Computed values

According to DFT (r2SCAN), a (010)-oriented VTiZr₃N₅ surface (space group Imm2) (6.7 Å thick film) (remark: not the ground state) has a net spin moment of 0.25 μB/atom.
At the LDA+SOC level, a (0001)-oriented AgPt₂Mg₄ surface (space group R3̄m) (14.2 Å thick film) shows a surface formation energy of 1.05 J m⁻².